DFT results

crystal, space group, case, functional, result
Ag2CdSiSe2S2, C2, Bi on Se's site, "the study of a defect (r2SCAN, against HSE06's band edges)", defect formation enthalpy at mid-gap E_F under the growth conditions most favourable to the defect 2.11 eV
NbCo6Al5, #65, -, r2SCAN, √⟨v_F²⟩ 4.31 10⁵ m/s
NaSbP2S6, #4, -, r2SCAN+rVV10, ΔH_f -0.5 eV atom⁻¹
Hf3SnO8(001) slab, #3, against: GaAs, r2SCAN, semilocal ionization energy 7.58 eV; χ (semilocal DFT) 3.17 eV
Hf3C2F2, #166, no spin, r2SCAN, theoretical E_gap 0.0 eV
ZrGeSb, #129, -, r2SCAN, cell volume per atom 21 Å³/atom
Zn4TeS3, Pmn21, -, r2SCAN+rVV10, modulus of rigidity (G) 32 GPa; tensile modulus 83 GPa
La2WN3, C2/m, (40-1) surface, r2SCAN, specific surface energy 1.3 J/m^2